According to GGA-PBEsol, SnPt$_2$Mn (space group Fm$\bar{3}$m, #225) has a volume of 16.1 Å³/atom.